Simulation summary

At the transition-state theory on RPBE with r2SCAN+rVV10's prefactor level, a single tin adatom at a close-packed step of W(110) (remark: the same calculation in r2SCAN+rVV10 missed its lab check on barriers) shows a hop-over (roll-over) step-descent rate per path at 25 °C of 61 s⁻¹, a hop-over (roll-over) step-descent rate per path at 100 °C of 7900 s⁻¹, a hop-over (roll-over) step-descent rate per path at 250 °C of 2e+06 s⁻¹ and a hop-over (roll-over) step-descent rate per path at 400 °C of 4.4e+07 s⁻¹.

At the transition-state theory on PBEsol with r2SCAN+rVV10's prefactor level, Sn/Au(111) (single adatom, B step, triangular microfacet) (remark: the same calculation in r2SCAN+rVV10 missed its lab check on barriers) shows a hop-over (roll-over) step-descent rate per path at 25 °C of 22000 s⁻¹, a hop-over (roll-over) step-descent rate per path at 100 °C of 850000 s⁻¹, a hop-over (roll-over) step-descent rate per path at 250 °C of 5.3e+07 s⁻¹ and a hop-over (roll-over) step-descent rate per path at 400 °C of 5.3e+08 s⁻¹.

According to transition-state theory on PBEsol with r2SCAN+rVV10's prefactor, Au/Re(0001) (single adatom, B step, triangular microfacet) (remark: the same calculation in r2SCAN+rVV10 missed its lab check on barriers; only a scale, as the barrier is under 3 kT) has a hop-over (roll-over) step-descent rate per path at 400 °C of 5.8e+10 s⁻¹.

At the transition-state theory on RPBE with r2SCAN+rVV10's prefactor level, a single Mn adatom at a close-packed step of Pt(100) (remark: the same calculation in r2SCAN+rVV10 missed its lab check on barriers) shows a hop-over (roll-over) step-descent rate per path at 25 °C of 0.0096 s⁻¹, a hop-over (roll-over) step-descent rate per path at 100 °C of 8.3 s⁻¹, a hop-over (roll-over) step-descent rate per path at 250 °C of 18000 s⁻¹ and a hop-over (roll-over) step-descent rate per path at 400 °C of 1.3e+06 s⁻¹.

According to transition-state theory on RPBE with PBEsol's prefactor, a single Sn adatom at a close-packed step of Ta(110) (remark: the same calculation in r2SCAN+rVV10 missed its lab check on barriers) has a hop-over (roll-over) step-descent rate per path at 25 °C of 0.16 s⁻¹, a hop-over (roll-over) step-descent rate per path at 100 °C of 69 s⁻¹, a hop-over (roll-over) step-descent rate per path at 250 °C of 68000 s⁻¹ and a hop-over (roll-over) step-descent rate per path at 400 °C of 3.1e+06 s⁻¹.

At the transition-state theory on RPBE level, a single In adatom at a close-packed step of Ni(100) (remark: the same calculation in r2SCAN+rVV10 missed its lab check on barriers) shows a hop-over (roll-over) step-descent rate per path at 25 °C of 760000 s⁻¹, a hop-over (roll-over) step-descent rate per path at 100 °C of 1.5e+07 s⁻¹, a hop-over (roll-over) step-descent rate per path at 250 °C of 4.4e+08 s⁻¹ and a hop-over (roll-over) step-descent rate per path at 400 °C of 2.9e+09 s⁻¹.